r2SCAN+rVV10 gives AlHMe2 adsorbed on bare CoSi2(111), ending in a Si-Co-Si trilayer (molecular adsorbate, areal density 0.91 nm⁻²) (remark: at best metastable, as a reacted form is lower in r2SCAN+rVV10) a nearest nonbonded approach of adsorbate H to surface Si of 3.27 Å. r2SCAN-D4//ωB97X-D3(BJ) predicts that the gas-phase ion-pair formation e⁻ + InMe(OiPr) → In(OiPr)⁺ + CH3⁻ + e⁻ (remark: not checked against measurements) has a thermodynamic threshold (T = 0 K) of 8.89 eV. r2SCAN+rVV10 on rev-vdW-DF2 geometries gives an ordered monolayer of the phosphonic acid C10H6F17O3P (R-PO(OH)2 → RPO3H* + ½ H2, R = 1H,1H,2H,2H-perfluorodecyl) on pristine Mo(110) (1-molecule cell, 3.58 molecules/nm²) (remark: not checked against measurements) a reaction energy per molecule relative to the uncoated surface and gas-phase molecules (negative = favorable) of -3.72 eV and a substrate work function before coating of 4.76 eV. ωB97M-V/SMD//B3LYP-D4 gives the second transition state in the aqueous cleavage of the Ti-N bond of Ti(OH)3-NHTi(OH)3 (a cluster model of the oxidised surface of a nitride of Ti) by HCl (3 further explicit waters, etchant at 1 mol/L, its parts already together, a path on which the metal first binds the new group; at this point: Ti-N breaks) a Ti-N WBO (bond to leaving group) of 0.06, an IAO net charge q(Ti) of the central atom of 1.40 e and a q$_{IAO}$(leaving N) of -0.91 e. r2SCAN+rVV10//rev-vdW-DF2 predicts that RhF$_6$* + SiCl$_3$* → RhF$_5$* + SiCl$_3$F* on Si-terminated RhSi(011) (MnP-type, b < a < c) (remark: the same calculation in rev-vdW-DF2 missed its lab check; no saddle, as the path falls straight to the products; further bonds break past the saddle) has a ΔE$_{max}$ of the proposed path vs. separately adsorbed reactants of 0.82 eV. ωB97X-D3(BJ) predicts that the gas-phase reaction HfCpCl3 + Si(OH)(CH3)(OSiH3)2 → Hf(OSi(CH3)(OSiH3)2)CpCl2 + HCl (second reactant: a molecular model of a silanol beside a methyl; surface modeled: a low-k organosilicate) has a S(TS) − S(separated reactants) at 298 K and 1 bar on the singlet spin surface of -234.7 J/(mol K) and a ΔZPE‡ (singlet, relative to separated reactants) of -5.4 kJ mol⁻¹. r2SCAN predicts that a Ga atom (bonded to 4 O; 3.61 Å from the defect) at an O vacancy holding one H (charge +1; as H on metal; the missing O was bonded to 1 In, 1 Ga and 2 Zn; nearest metals Ga at 1.8 Å, Zn at 1.9 Å, In at 2.4 Å, Zn at 2.6 Å and Ga at 3.6 Å) in amorphous In-Ga-Zn oxide (In:Ga:Zn = 1:3:2) (remark: such values missed their lab check; a learned potential made the glass) has a ⁷¹Ga quadrupolar coupling constant C_Q of 27.9 MHz and a quadrupolar asymmetry parameter η$_Q$ of 0.52. ωB97M-V//ωB97X-D3(BJ) predicts that the gas-phase ligand exchange Si(CH3)3(N(CH3)2) + AlCl3 → SiCl(CH3)3 + Al(N(CH3)2)Cl2 has a κ$_{Eckart}$ (highest TS, 100 °C) of 1, a κ$_{Eckart}$ (highest TS, 200 °C) of 1, a κ$_{Eckart}$ (highest TS, 300 °C) of 1 and a κ$_{Eckart}$ (highest TS, 400 °C) of 1. r2SCAN gives an O atom (bonded to 2 In and 1 Ga; 3.33 Å from the defect) at an O vacancy (charge +2; the missing O was bonded to 1 In and 2 Ga; nearest metals Ga at 2.6 Å, In at 2.7 Å, Ga at 3.1 Å, Ga at 3.3 Å and Zn at 3.4 Å) in amorphous indium gallium zinc oxide with an atomic ratio of In:Ga:Zn = 1:4:1 (remark: such values missed their lab check; a learned potential made the glass; includes a lasting rearrangement of the glass) a nuclear quadrupole coupling constant C_Q of ¹⁷O of 5.96 MHz and a quadrupolar asymmetry parameter η$_Q$ of 0.55. PBE0-D3(BJ)/SMD//B3LYP-D4 gives Si–O bond cleavage in the zirconium silicate cluster model Si(OH)$_3$–OZr(OH)$_3$ by F⁻ in aqueous solution (3 additional explicit water molecules, 1 M etchant, associative mechanism) (remark: this method missed its lab check; the metal has fewer neighbors than in many solids, so may react far more easily than its film; the metal may hold too few waters; forms with a further bridge, which can be much lower, were left out) a ΔG‡ at 25 °C (maximum rise in G from the reactants or any prior minimum) of 77.0 kJ mol⁻¹ and a log10 k (Eyring, per bond, k in s⁻¹, 25 °C, 1 M etchant) of -0.7. r2SCAN + a Boltzmann size-effect model predicts that Ga in Cmcm, #63 (single-crystalline, (101) top surface, I ∥ [10$\bar{1}$], specularity parameter p = 0 at all surfaces) (remark: not checked against measurements; the lattice has imaginary phonons at 295 K in one or more functionals) has an electrical resistivity at T = 295 K for a square cross-section interconnect line with 5 nm width of 23.3 μΩ cm, an electrical resistivity at T = 295 K for a square cross-section interconnect line with 10 nm width of 16.5 μΩ cm and an electrical resistivity at T = 295 K for a square cross-section interconnect line with 20 nm width of 12.8 μΩ cm. ωB97X-D3(BJ) gives gaseous TiF4(OMe2)⁺ (doublet, in loosely held pieces, cation of: (dimethyl ether)tetrafluorotitanium) a Ti partial atomic charge (Hirshfeld) of 0.87 e, a least positive fluorine partial atomic charge (Hirshfeld) of -0.23 e, a highest Hirshfeld charge on any F atom of -0.18 e, a Hirshfeld spin on Ti of 0.00 and a Hirshfeld spin density on each fluorine atom of 0.00. r2SCAN+rVV10 predicts that the band of the Si-O stretch of OH bonded to Si (mixed with the motion of the slab's own bonds; 2 modes per cell) at the reacting site after the step Hf-O-H* + SiCl4 → Hf-O-SiCl3* + HCl (earlier: HfCl4 binds at O-H and loses Cl as HCl, then H2O replaces the grafted group's Cl with OH, releasing HCl (three times)) on α-cristobalite SiO$_2$(101) surface with 4.9 single silanol groups per nm² (cell area 1.6 nm²) (remark: such values missed their lab check in r2SCAN+rVV10; the product may have lower forms) has a harmonic freq. (intensity-weighted avg.) of 956 cm-1 and a harmonic frequency with H replaced by D of 953 cm-1. ωB97M-V//ωB97X-D3(BJ) gives the gas-phase dissociative ionization e⁻ + BOF → BO + F⁺ + 2 e⁻ (remark: not checked against measurements) a thermodynamic threshold (T = 0 K) of 24.41 eV. LC-ωPBE-D3(BJ)/SMD//B3LYP-D4 gives the aqueous reaction Si(OH)$_3$-NHSiF$_3$ + OH⁻ (Si–N scission, SiN_x cluster model) (3 additional explicit water molecules, 1 M etchant, associative mechanism) (remark: this method missed its lab check) a ΔG of the product complex vs. separated reactants (25 °C) of -30.5 kJ mol⁻¹. r2SCAN+rVV10 gives the reaction Mo(PhEt)2 → Mo(PhEt)* + PhEt* (Mo(PhEt)2 = bis(ethylbenzene)molybdenum) at a full inhibitor layer of pyridine (bound by pyridine → C5H4N* + ½ H2; 4.5 per nm²), less one molecule per cell, on TiN(100) (clean surface) (1.78 nm² supercell) (remark: not checked against measurements; from a constrained structure, not a true saddle) a reaction barrier from the adsorbed state of 5.28 eV. r2SCAN gives migration of the sodium interstitial in α-Ge (path: the lowest for long-range travel, charge +1) a migration energy of 0.97 eV. optB88-vdW//rev-vdW-DF2 gives the splitting of SiClCH3* into CH3* and SiCl* on the TaSi2(10-12) surface with silicon as the outermost layer (remark: the same calculation in rev-vdW-DF2 missed its lab check; a lower path, on which other bonds change too, may exist) an activation energy from the adsorbed reactant of 1.35 eV. PBE0-D3(BJ) gives the gas-phase reaction SiCl3(NH2) → SiCl2(NH2) + Cl an initial-state Si-Cl bond length for the ligand that is lost of 2.043 Å, a total bond order to the leaving ligand (Wiberg-Mayer analysis) of 0.86, a reciprocal of the compliance constant of the bond that breaks of 280 N/m, a q$_{Bader}$(LG), reactant (LG = leaving group) of -0.76 e and an electronic dissociation energy with fragments kept at their geometries in the reactant of 460 kJ mol⁻¹. r2SCAN+rVV10 predicts that the reaction HI(g) → I(surface) + 1/2 H2(g) on initially bare NiSi(010) surface (Pnma, shortest axis b) at an adsorbed I coverage of 7.1 nm⁻² (1.13 nm² surface cell) (remark: not checked against measurements; a rebuilt layer, which a real surface needn't reach; the starting surface has a lower form) has a ΔE$_r$ averaged over coverage from 0 to this value of -1.53 eV. harmonic transition-state theory on RPBE//rev-vdW-DF2 predicts that the reaction Ru(cymene)(tmm)* → Ru(cymene)* + tmm* on Ru(0001) precovered with 10.1 H per nm² (1.59 nm² cell, cymene: p-cymene, tmm: trimethylenemethane) (remark: the search may have missed a lower arrangement of the layer; the path may rise further; any barrier to entering the layer is left out; only an estimate, as no saddle converged; may be too fast, as any rise to the separated fragments isn't counted) has a log10 of the unblocked reaction probability per gas-surface encounter at 300 °C (no blocking by the layer) of -18.7. r2SCAN+rVV10 predicts that rutile-phase TiO$_2$ containing 1 Al and 1 Ta in place of Ti atoms per 8 formula units (fully strained (110) epilayer on MoO$_2$, lowest-energy configuration sampled, SG Cm) (remark: not checked against measurements; for one orientation of the dopants) has a strain energy E$_{strain}$ relative to the zero-stress cell of 188.7 meV per formula unit, a mean biaxial stress (negative if compressive) of -9.1 GPa, an in-plane strain ε$_a$ imposed through the basal lattice constant (tensile > 0) of 5.84 % and an in-plane epitaxial strain applied through c (positive for tension) of -5.96 %. PBEsol + transition-state theory with r2SCAN vibrations predicts that Cu3Al in Pmmn (0.2 at.% excess Al, with the a axis shorter than b) (remark: the same calculation in r2SCAN missed its lab check on diffusion in compounds; leaves out a mechanism that could be faster; a lower path may exist) has an activation energy for net-transport (not tracer) diffusion of Cu along the a axis at 300 °C of 1.83 eV, a log₁₀(D$_a$ / cm² s⁻¹) for net Cu transport at 100 °C (non-tracer) of -26.8, a log₁₀(D$_a$ / cm² s⁻¹) for net Cu transport at 300 °C (non-tracer) of -18.2 and a log₁₀(D$_a$ / cm² s⁻¹) for net Cu transport at 400 °C (non-tracer) of -15.8. detailed balance with unit sticking on optB88-vdW//rev-vdW-DF2 predicts that Al(CH$_3$)ClF adspecies on the Al termination of RuAl(100) (remark: the same calculation in rev-vdW-DF2 missed its lab check on binding energies) has a log10(k$_d$/s⁻¹) for desorption at 200 °C of -6.4, a log10(k$_d$/s⁻¹) for desorption at 300 °C of -2.1 and a log10(k$_d$/s⁻¹) for desorption at 400 °C of 0.8. ωB97M-V//ωB97X-D3(BJ) predicts that gaseous VCp2 (name: bis(cyclopentadienyl)vanadium) has an energy of the relaxed cation relative to the cation at the neutral geometry of -0.06 eV. r2SCAN predicts that interstitial O in a stack of monoclinic HfO2(001) between TaN(001) electrodes (3.4 Å inside the electrode from interface 1, 7.5×10¹³ per cm²) (remark: one site in one model; unstable Bader basins) has a Bader charge of the O atom of -1.29 e. HSE06 gives niobium substituting for hafnium in monoclinic HfO$_2$ in P2$_1$/c, #14 (charge -1, spin 1, about C1 symmetry, nucleus: Hf with 7 O at 2.06 to 2.25 Å, 3.38 Å from the atom with the most spin) (remark: hardly checked against measurements for such a metal; the isotropic part lacks core polarization) a ¹⁷⁷Hf principal hyperfine coupling constant (smallest in magnitude) of 3.00 MHz, a ¹⁷⁷Hf HFC principal value A$_{ii}$ (second largest in magnitude) of 3.27 MHz and a hafnium-177 hyperfine interaction tensor eigenvalue farthest from zero of 3.70 MHz. ωB97X-D3(BJ) predicts that the gas-phase abstraction NbH3Cp2 + OH → NbH2Cp2 + H2O has a length of the first reactant's niobium–hydrogen bond undergoing reaction of 1.74 Å, a MBO of the reacting Nb–H bond in reactant 1 of 0.85 and a Hirshfeld charge of Nb in the first reactant of 0.41 e. PBEsol gives Ta on Pd(110) in pseudomorphic registry (remark: the same calculation in r2SCAN+rVV10 missed its lab check on wetting) a ΔE per atom for adding monolayer 1 from unstrained bulk metal (< 0 for wetting) of -0.04 eV, a layer 2 addition energy per atom, relative to the equilibrium bulk metal of 0.12 eV, a layer 3 addition energy per atom, relative to the equilibrium bulk metal of 0.09 eV, a Δγ = (E$_{ML}$/sub − E$_{sub}$ − N E$_{bulk}$)/A of -0.06 J/m^2, an energy released per atom on forming the first monolayer from free gas-phase atoms (positive if exothermic) of 8.97 eV and an energy cost per atom of placing the first monolayer in the second layer, with the substrate's top layer above it of -1.31 eV. ωB97M-V//ωB97X-D3(BJ) predicts that gaseous Sn(O2CH)2 (name: bis(formato)tin) has an O 2p component of the MO emptied upon vertical ionization of 34 %, a Sn 5s component of the MO emptied upon vertical ionization of 32 %, a Sn 5p component of the MO emptied upon vertical ionization of 25 %, a H 1s component of the MO emptied upon vertical ionization of 4 % and an rms radius of the hole orbital for vertical ionization of 2.1 Å. transition-state theory on ωB97M-V//r2SCAN+rVV10 predicts that the reaction [C4H10O3P]* + Ru(tmm)(CO)3 → [C4H10O3P]Ru(tmm)(CO)2* + CO (Ru(tmm)(CO)3 = tricarbonyl(trimethylenemethane)ruthenium) at a full inhibitor layer of butylphosphonic acid (bound by BuPO3H2 + OH* → PC4H10O3* + H2O; 5.4 per nm²) on amorphous Al2O3 with 7.2 OH per nm² (1.11 nm² cell, gas at 10 Pa) (remark: not checked against measurements; from a constrained structure, not a true saddle; one patch of a glass that a learned potential made; the final products' energy is unknown; the reference layer relaxed to a lower form; the slab has a lower form; with estimated vibrations) has a log₁₀ of the net reaction rate per surface site (s⁻¹) at 150 °C, side reactions ignored of -37.4, a log₁₀ of the net reaction rate per surface site (s⁻¹) at 250 °C, side reactions ignored of -30.6 and a log₁₀ of the net reaction rate per surface site (s⁻¹) at 350 °C, side reactions ignored of -25.9. ωB97M-V/SMD//B3LYP-D4 gives the aqueous cleavage of the Si-O bond of Si(CH2NH2)(OH)2-OSiH3 (a cluster model of a low-k film or a silane's monolayer) by OH⁻ (3 additional explicit water molecules, 1 M etchant, associative mechanism) (remark: this method missed its lab check) an E$_{elec}$(RC) rel. to isolated reactants of -98.4 kJ mol⁻¹, an electronic energy change from the isolated reactants to the first TS (silicon–oxygen bond formation and hydrogen transfer) of -43.3 kJ mol⁻¹, an electronic energy of the adduct intermediate relative to the separated reactants of -87.8 kJ mol⁻¹, a TS2 electronic energy (Si-O bond breaks, vs. free reactants) of -63.7 kJ mol⁻¹ and an E$_{el}$(product complex) − E$_{el}$(separated reactants) of -104.4 kJ mol⁻¹.